Simulation summary

- (100)-oriented tetragonal Zn5S2SeTe2 surface (space group No. 119), t_film = 8.1 Å: DFT (PBEsol) theoretical band gap 1.4 eV
- rhombohedral HgZn4STe4 (space group No. 160): DFT (LDA) theoretical band gap 0.0 eV